DFT results

At the SevenNet-0 (machine-learned potential) level, BaZrN2 (space group R-3m) shows a polycrystalline shear modulus in the Voigt-Reuss-Hill approximation of 72.67 GPa, a polycrystalline Young's modulus (Hill) of 184.7 GPa, an elastic constant C11 of 239.7 GPa, an elastic constant C12 of 92.67 GPa, an elastic constant C13 of 68.50 GPa and an elastic constant C33 of 268.1 GPa.

According to PBEsol, BeMn2Se2Te (space group P3m1) (remark: not the ground state) has a polycrystalline shear modulus in the Voigt-Reuss-Hill approximation of 17.07 GPa, a polycrystalline Young's modulus (Hill) of 46.17 GPa, an elastic constant C11 of 76.24 GPa, an elastic constant C12 of 35.84 GPa, an elastic constant C13 of 37.69 GPa and an elastic constant C33 of 96.99 GPa.

According to PBEsol, HfPtSi (space group P-62m) has a polycrystalline shear modulus in the Voigt-Reuss-Hill approximation of 90.96 GPa, a polycrystalline Young's modulus (Hill) of 237.8 GPa, an elastic constant C11 of 318.6 GPa, an elastic constant C12 of 154.7 GPa, an elastic constant C13 of 148.4 GPa and an elastic constant C33 of 310.0 GPa.

At the PET-MAD-S 1.6 (machine-learned potential) level, AgBGeS4 (space group I-4) shows a polycrystalline shear modulus in the Voigt-Reuss-Hill approximation of 25.31 GPa, a polycrystalline Young's modulus (Hill) of 65.67 GPa, an elastic constant C11 of 83.20 GPa, an elastic constant C12 of 31.92 GPa, an elastic constant C13 of 45.39 GPa and an elastic constant C33 of 74.83 GPa.

According to PET-OMat-S (machine-learned potential), Sc2NiAl4Ge2 (space group I4/mmm) has a polycrystalline shear modulus in the Voigt-Reuss-Hill approximation of 52.14 GPa, a polycrystalline Young's modulus (Hill) of 131.2 GPa, an elastic constant C11 of 157.8 GPa, an elastic constant C12 of 51.08 GPa, an elastic constant C13 of 54.44 GPa and an elastic constant C33 of 181.8 GPa.

At the PET-OMat-S (machine-learned potential) level, Nb3Co8Zn (space group P3m1) shows a polycrystalline shear modulus in the Voigt-Reuss-Hill approximation of 82.44 GPa, a polycrystalline Young's modulus (Hill) of 216.7 GPa, an elastic constant C11 of 336.6 GPa, an elastic constant C12 of 140.8 GPa, an elastic constant C13 of 118.3 GPa and an elastic constant C33 of 322.0 GPa.

At the SevenNet-l3i5 (machine-learned potential) level, Ta3Cr2 (space group I4/mmm) shows a polycrystalline shear modulus in the Voigt-Reuss-Hill approximation of 17.38 GPa, a polycrystalline Young's modulus (Hill) of 50.67 GPa, an elastic constant C11 of 257.3 GPa, an elastic constant C12 of 164.1 GPa, an elastic constant C13 of 174.1 GPa and an elastic constant C33 of 271.6 GPa.

At the PBEsol level, In4SiC4 (space group P63mc) shows a polycrystalline shear modulus in the Voigt-Reuss-Hill approximation of 60.62 GPa, a polycrystalline Young's modulus (Hill) of 154.5 GPa, an elastic constant C11 of 215.0 GPa, an elastic constant C12 of 100.2 GPa, an elastic constant C13 of 56.01 GPa and an elastic constant C33 of 185.8 GPa.